Computed values

Q: What does HSE06 ΔSCF on r2SCAN+rVV10 geometries give for a surface O atom (bonded to Hf, and to Al of the adsorbate; 1.3 Å below the adsorbate-free surface's top heavy atom) beside the adsorbed product of the step O-H* + AlCl3 → O-AlCl2* + HCl on amorphous HfO₂ with 6.7 OH groups/nm² (θ = 0.84 nm⁻²) (remark: its lab check passed, but had no case like this; one small patch, and a learned potential made the glass; the product may have lower forms)?
A: The BE(O 1s) relative to E_vac of the surface prior to adsorption (single-line experimental calibration) is 534.11 eV and the O 1s CLS relative to the substrate component is -0.24 eV.

Q: What does optB88-vdW//rev-vdW-DF2 give for the surface reaction Al(CH₃)₂* + ZrBr₄* → Al(CH₃)₂Br* + ZrBr₃* on Al-terminated D0_23-ZrAl₃(110) (remark: the same calculation in rev-vdW-DF2 missed its lab check)?
A: The E_act vs. separately adsorbed reactants is 0.60 eV.

Task: estimate the r2SCAN+rVV10//rev-vdW-DF2 result for decomposition of adsorbed Ti(CH₃)Cl to adsorbed TiCl and adsorbed CH₃ on Si/Ti-terminated Ti₅Si₃(0001) (remark: the same calculation in rev-vdW-DF2 missed its lab check; run without spin, with rev-vdW-DF2's change with spin added; the program warned about an electronic state).
Answer: activation barrier relative to the adsorbed reactant 0.68 eV

Q: What does HSE06 on r2SCAN geometries give for a Zn atom (bonded to 4 O; 3.73 Å from the defect) at an O vacancy with one H 2.2 Å away (charge -1; as H on metal; the missing O was bonded to 3 Ga; the metals nearest to the vacant site are Ga at 1.6 Å, Ga at 1.6 Å, Ga at 2.5 Å, Ga at 3.2 Å and Ga at 3.3 Å) in amorphous multicomponent oxide with In, Ga and Zn cations in a mole ratio of 1:3:2 (remark: such values missed their lab check; a learned potential made the glass; metals trap two of the electrons, and in HSE06 such forms are almost never as stable as charge +1)?
A: The ⁶⁷Zn NQCC (C_Q) is -8.2 MHz.

Task: estimate the r2SCAN meta-GGA result for an interstitial Ni atom in normal-density a-SiO₂ generated by bond switching (q = +1, ensemble mean over amorphous models, lowest-energy site in each) (remark: this method missed its lab check; the glass is a bond-switching model).
Answer: shortest Ni–X distance (X = any atom) 2.01 Å

Task: estimate the harmonic transition-state theory on r2SCAN+rVV10//rev-vdW-DF2 result for the reaction Ti(CH3CH(CH3)O)4* → Ti(CH3CH(CH3)O)3(CH3C(CH3)O)* + H* on Si-terminated C54-TiSi2(111) precovered with 3.3 N(CH3)2 per nm² (1.82 nm² cell) (remark: the same calculation in rev-vdW-DF2 missed its lab check on clean surfaces' barriers; may be too fast, as any rise to the separated fragments isn't counted).
Answer: log10 k_fwd (s⁻¹) at 200 °C -3.6, log10 k_fwd (s⁻¹) at 300 °C -0.6, log10 k_fwd (s⁻¹) at 400 °C 1.6 and base-10 logarithm of the reaction probability per incident gas molecule at 300 °C, if not blocked by the layer -11.9

Q: What does r2SCAN ΔSCF on r2SCAN+rVV10 geometries give for a surface O atom (bonded to 2 H and La; donating 2 H bonds to O; 0.5 Å above the adsorbate-free surface's top heavy atom) beside reacted acetylacetone (enol) (split into C5H7O2 (on La) and H (on O)) on hydroxylated hexagonal La2O3(0001), with 10.0 OH per nm² (coverage 0.83 per nm²) (remark: its lab check passed, but had no case like this; one of several forms of this termination; the surface is metastable, as it has a lower form; the substrate's O line converged slowly; other products may be lower; a little less sure, as it converged slowly)?
A: The O 1s CLS relative to the substrate component is 4.33 eV and the final-state contribution to the O 1s core-level shift relative to the substrate peak is 2.12 eV.

Q: What does rev-vdW-DF2 give for an ordered monolayer of the carboxylic acid C13H10O2 (R-COOH → RCOO* + H*, R = biphenyl-4-yl, H* on a surface anion) on bare rutile SnO2(110) (remark: not checked against measurements; sensitive to the slab's thickness; a small difference, which magnifies errors)?
A: The differential reaction energy per molecule from 2.33 to 3.11 molecules/nm² (negative = favorable) is -2.5 eV.

Task: estimate the B2GP-PLYP-D3(BJ)//ωB97X-D3(BJ) result for gaseous Fe(CO)3(py) (name: tricarbonyl(pyridine)iron) (remark: not checked against measurements; spin-contaminated).
Answer: vertical ionization potential 6.50 eV, vertical electron affinity 0.25 eV, adiabatic electron affinity E_ea 0.63 eV and VDE of the anion 0.66 eV

Task: estimate the ωB97M-V//ωB97X-D3(BJ) result for gas-phase decomposition of the BCl₂(NiPr₂)⁻ anion to NiPr₂⁻ and neutral BCl₂ (remark: not checked against measurements; the ion is at best metastable; a dipole-bound anion wouldn't show in this basis).
Answer: fragmentation energy at 0 K 3.92 eV

Task: estimate the HSE06 ΔSCF on r2SCAN+rVV10 geometries result for a surface Ga atom (bonded to 5 O; 1.7 Å below the adsorbate-free surface's top heavy atom) beside reacted B2H6 (split into B2H5 (on O) and H (on Ga)) on clean (010) surface of β-Ga₂O₃ (θ = 0.73 nm⁻²) (remark: its lab check passed, but had no case like this; the surface is metastable, as it has a lower form; its calibration, in a metal, may not carry over; other products may be lower).
Answer: BE(Ga 2p3/2) relative to E_vac of the surface prior to adsorption (single-line experimental calibration) 1123.27 eV

Q: What does DFT (PBEsol) give for a single Pd adatom at a B step (with a triangular microfacet) of Al(111) (remark: the same calculation in r2SCAN+rVV10 missed its lab check on metal adatoms; the adatom is metastable, as it's lower once it enters or rearranges the surface)?
A: The energy change on adsorbing a free atom at the step's foot (negative if bound) is -5.652 eV.